DFT results

At the PBEsol level, the band of the Hf-O stretch of OH bonded to three Hf (mixed with the symmetric Hf-O stretch of OH bonded to two Hf; the higher in wavenumber of 2 such; one mode per cell) at the reacting site before the step O-H* + O-HfCl3* → (O)2HfCl2* + HCl (earlier: HfCl4 binds at O-H and loses Cl as HCl; one surface proton had also moved) on hydroxylated monoclinic HfO2(001) (bridging OH density 7.6 nm⁻²) (A_cell = 1.1 nm²) shows an average bond length for the stretching mode of 2.118 Å.

According to PBEsol, the band of the Si-O stretch of OH bonded to Si (mixed with the Si-O stretch of O bonded to Ru and Si; the higher in wavenumber of 2 such; one mode per cell) at the reacting site before the step O-H* + O-Ru(EtCp)* → (O)2Ru* + EtCpH (earlier: Ru(EtCp)(dmpd) binds at O-H and loses dmpd as Hdmpd; dmpd = 2,4-dimethylpentadienyl) on amorphous SiO2 slab bearing 4.1 OH per square nanometer of surface (A_cell = 1.5 nm²) (remark: one small patch, and a learned potential made the glass) has an average bond length for the stretching mode of 1.590 Å.

At the r2SCAN+rVV10 level, the band of the symmetric Cu-O stretch of O bonded to three Cu (mixed with the antisymmetric Ru-O stretch of O bonded to three Cu and Ru; one mode per cell) at the reacting site after the step RuO4 → RuO3* + O* on bare Cu(111) (0.9 nm² cell) (remark: the product may have lower forms) shows an average bond length for the stretching mode of 1.867 Å, a bond-parallel Cartesian force constant k∥ between the two bonded atoms of 9.5 eV/Å² and a participation of the named motion in the band of 70 %.

According to rev-vdW-DF2, the band of the antisymmetric C-H stretch of CH3 bonded to Si (2 modes per cell) at the reacting site after the step SiMe3(NMe2) → SiMe3* + NMe2* on clean Mo(110) surface (A_cell = 1.1 nm²) (remark: the product may have lower forms) has an average bond length for the stretching mode of 1.102 Å.

At the r2SCAN+rVV10 level, the band of the Mo-Cl stretch of Cl bonded to Mo (one mode per cell) at the reacting site after the step MoO2Cl2 → MoO2Cl* + Cl* on adsorbate-free GaAs(110) (A_cell = 1.4 nm²) (remark: the product may have lower forms) shows an average bond length for the stretching mode of 2.234 Å and a bond-parallel Cartesian force constant k∥ between the two bonded atoms of 17.6 eV/Å².

According to r2SCAN+rVV10, the band of the O-C stretch of CH3 bonded to O (one mode per cell) at the reacting site before the step OMe* + H* → MeOH (earlier: MeOH dissociates at a bond to H) on clean Ir(111) surface (A_cell = 1.0 nm²) has an average bond length for the stretching mode of 1.392 Å and a bond-parallel Cartesian force constant k∥ between the two bonded atoms of 20.0 eV/Å².

According to r2SCAN+rVV10, the band of the antisymmetric Hf-O stretch of O bonded to two Al and Hf (mixed with the skeletal bend at Al bonded to six O; the higher in wavenumber of 2 such; one mode per cell) at the reacting site after the step O-H* + (O)2HfCl2* → (O)3HfCl* + HCl (earlier: HfCl4 binds at O-H and loses Cl as HCl, then the grafted group loses Cl as HCl to another O-H) on hydroxyl-covered (0001) face of alpha-Al2O3 with 15.3 bridged OH groups/nm² (A_cell = 1.4 nm²) (remark: the product may have lower forms) has an average bond length for the stretching mode of 1.914 Å and a bond-parallel Cartesian force constant k∥ between the two bonded atoms of 24.0 eV/Å².

According to r2SCAN+rVV10, the band of the Si-O stretch of OH bonded to Si (the higher in wavenumber of 2 such; one mode per cell) at the reacting site before the step O-H* + HfCl4 → O-HfCl3* + HCl on 4H-SiC(0001), with one OH on each top Si atom (1.0 nm² cell) (remark: an idealized termination) has an average bond length for the stretching mode of 1.654 Å and a bond-parallel Cartesian force constant k∥ between the two bonded atoms of 23.5 eV/Å².

At the PBEsol level, the band of the O-H stretch of OH bonded to Ga and In (one mode per cell) at the reacting site before the step O-H* + WF6 → O-WF5* + HF on amorphous InGaZnO4 slab bearing 6.9 OH per square nanometer of surface (A_cell = 1.2 nm²) (remark: one small patch, and a learned potential made the glass) shows an average bond length for the stretching mode of 0.975 Å.

At the rev-vdW-DF2 level, the band of the Zn-O stretch of O bonded to Mo and Zn (2 modes per cell) at the reacting site after the step O-H* + MoO2Cl2 → O-MoO2Cl* + HCl on (0001) facet of hexagonal wurtzite ZnO hydroxylated to 5.6 bridging OH sites per nm² (A_cell = 1.1 nm²) (remark: the slab has an unscreened polarization field; the product may have lower forms) shows an average bond length for the stretching mode of 1.994 Å.

According to r2SCAN+rVV10, the band of the Sn-H stretch of SnH bonded to three Si (one mode per cell) at the reacting site after the step GeH4(g) → GeH3* + H* (at the two atoms of one dimer (bare Si and bare Sn)) on Si(001)-2×1 surface without adsorbates (A_cell = 2.4 nm²) (remark: the product may have lower forms) has an average bond length for the stretching mode of 1.715 Å and a bond-parallel Cartesian force constant k∥ between the two bonded atoms of 12.4 eV/Å².

According to rev-vdW-DF2, the band of the O-H stretch of OH bonded to Hf and Zr (one mode per cell) at the reacting site after the step O-HfCl3* + H2O → O-HfCl2(OH)* + HCl (earlier: HfCl4 binds at O-H and loses Cl as HCl) on hydroxylated monoclinic ZrO2(-111), with 4.5 bridging OH per nm² (1.3 nm² cell) (remark: the product may have lower forms) has an average bond length for the stretching mode of 0.977 Å.

At the rev-vdW-DF2 level, the band of the antisymmetric Si-N stretch of N bonded to Hf and two Si (one mode per cell) at the reacting site after the step N-H* + N-Hf(NH2)3* → (N)2Hf(NH2)2* + NH3 (earlier: HfCl4 binds at N-H and loses Cl as HCl, then NH3 replaces the grafted group's Cl with NH2, releasing HCl (three times)) on β-Si3N4(0001) with 6.0 NH2 and 6.0 NH per nm² (1.5 nm² cell) (remark: the product may have lower forms) shows an average bond length for the stretching mode of 1.684 Å.

At the PBEsol level, the band of the Rh-O stretch of O bonded to Mo and Rh (2 modes per cell) at the reacting site after the step MoO2Cl2 → MoO2Cl* + Cl* on clean Rh(111) surface (A_cell = 1.0 nm²) (remark: the product may have lower forms) shows an average bond length for the stretching mode of 2.079 Å.

According to r2SCAN+rVV10, the band of the C-O stretch of CO bonded to Ru (the lower in wavenumber of 2 such; one mode per cell) at the reacting site after the step Ru(dmbd)(CO)3 → Ru(dmbd)(CO)2* + CO* (dmbd = 2,3-dimethylbutadiene) on clean Al(111) surface (A_cell = 1.1 nm²) (remark: the product may have lower forms) has an average bond length for the stretching mode of 1.158 Å and a bond-parallel Cartesian force constant k∥ between the two bonded atoms of 92.8 eV/Å².

At the PBEsol level, the band of the O-H stretch of weakly hydrogen-bonded OH bonded to three La (the higher in wavenumber of 2 such; 2 modes per cell) at the reacting site after the step O-H* + HfCl4 → O-HfCl3* + HCl on hydroxylated hexagonal La2O3(0001), with 10.0 OH per nm² (1.2 nm² cell) (remark: one of several forms of this termination; the product may have lower forms) shows an average bond length for the stretching mode of 0.976 Å.

According to PBEsol, the band of the Ge-O stretch of O bonded to Ge and Hf (mixed with the Hf-O stretch of O bonded to Ge and Hf; the lower in wavenumber of 2 such; one mode per cell) at the reacting site after the step O-H* + Hf(NMe2)4 → O-Hf(NMe2)3* + HNMe2 on dimerized Ge(100)-(2×1) slab with one Ge–OH and one Ge–H bond per dimer (all Ge–OH on the same side of the row) (A_cell = 1.3 nm²) (remark: another conformer than in r2SCAN+rVV10; the product may have lower forms) has an average bond length for the stretching mode of 1.775 Å.

At the PBEsol level, the band of the Mo-F stretch of F bonded to Mo (one mode per cell) at the reacting site after the step MoF6 → MoF5* + F* on clean W(110) surface (A_cell = 1.1 nm²) (remark: the product may have lower forms) shows an average bond length for the stretching mode of 1.900 Å.